Calculations on Ca4Al2Si2O11 [C2] with TASK yield a TASK-calculated energy separation between the lowest direct gap and the fundamental gap of 0.01 eV.
Calculations on tetragonal Ge$_{2}$SiO$_{6}$ [No. 136] with TASK yield a TASK-calculated energy separation between the lowest direct gap and the fundamental gap of 0.00 eV.
With TASK, we obtain for hexagonal AlLiC [No. 186] a TASK-calculated energy separation between the lowest direct gap and the fundamental gap of 1.51 eV.
Calculations on chalcopyrite-type LiPN$_{2}$ with TASK yield a TASK-calculated energy separation between the lowest direct gap and the fundamental gap of 0.89 eV.
Calculations on ZnSiN2 [I-42d] with TASK yield a TASK-calculated energy separation between the lowest direct gap and the fundamental gap of 0.13 eV.
With TASK, we obtain for SrNd2Ga2O7 [Cc] (remark: 4f levels left out) a TASK-calculated energy separation between the lowest direct gap and the fundamental gap of 0.00 eV.
Calculations on Sn2TaF9 [P-3m1] with TASK yield a TASK-calculated energy separation between the lowest direct gap and the fundamental gap of 0.00 eV.
Calculations on orthorhombic dysprosium oxide (Dy$_{2}$O$_{3}$) [No. 62] with TASK (remark: 4f levels left out) yield a TASK-calculated energy separation between the lowest direct gap and the fundamental gap of 0.00 eV.
With TASK, we obtain for tetragonal LiSi$_{2}$BO$_{6}$ [No. 122] a TASK-calculated energy separation between the lowest direct gap and the fundamental gap of 0.04 eV.
Calculations on AlBe2MgCuO5 [R3m] with TASK yield a TASK-calculated energy separation between the lowest direct gap and the fundamental gap of 0.03 eV.
Calculations on tetragonal AgLuBa$_{2}$O$_{3}$Te [No. 129] with TASK yield a TASK-calculated energy separation between the lowest direct gap and the fundamental gap of 0.00 eV.
With TASK, we obtain for cubic boron nitride a TASK-calculated energy separation between the lowest direct gap and the fundamental gap of 4.91 eV.